anticotunnite Li₂O
functional: AFQMC on cohesion (with the RPA's size correction)
AFQMC atomization energy per atom: 3.96 eV atom⁻¹
correlation share of E_coh: 36 %
experiment: Li2O (Fm-3m): cohesive energy = 4.16 eV per atom

Cs2MnCrO4 [I-4]
functional: GGA-PBE
mass density: 4.76 g/cm3
signed distance to the hull of all other phases (positive above): 119 meV atom⁻¹
cohesive energy: 4.43 eV atom⁻¹

iridarsenite (As₂Ir) [P2₁/c]
functional: r2SCAN+rVV10
mass density: 10.83 g/cm3
signed distance to the hull of all other phases (positive above): -123 meV atom⁻¹
cohesive energy: 5.13 eV atom⁻¹
experiment: density = 10.92 g/cm³ (iridarsenite)

tetragonal Ni₄Sb₄Zr₃ [I4̄2m]
functional: GGA-PBE
formation energy: -0.66 eV atom⁻¹

tetragonal Mn₃P₂S₂Sr₂ [P4/nmm]
functional: r2SCAN+rVV10
mass density: 3.92 g/cm3
signed distance to the hull of all other phases (positive above): 160 meV atom⁻¹
cohesive energy: 4.33 eV atom⁻¹
electronic density of states at the Fermi level N(E_F): 0.06 per eV per atom

HfCl3 [Pmmn]
functional: r2SCAN+rVV10
volume per atom: 25.7 Å^3/atom

Gd2BeO4 [Pnma]
functional: r²SCAN
formation energy: -3.41 eV atom⁻¹

rhombohedral CoI₆Tc [R3]
functional: r2SCAN+U+rVV10
formation energy: -0.25 eV atom⁻¹

ScSn2NbO6 [R3m]
functional: r2SCAN+rVV10
calculated bandgap: 2.56 eV

TlMn2AuTe4 [Imma]
functional: r2SCAN+rVV10
volume per atom: 26.5 Å^3/atom

rhombohedral Al₃GaGd₂ [R3̄m]
functional: r²SCAN
largest local moment: 7.34 Bohr magnetons
μ_0M_s: 1.46 T
absolute spin polarisation at the Fermi level: 10 %
energetic preference for ferromagnetism over the lowest-lying alternative ordering: 10 meV per magnetic atom

orthorhombic MnO₅PTl [Pnma]
functional: r2SCAN+U
magnetization M: 0.00 μB per atom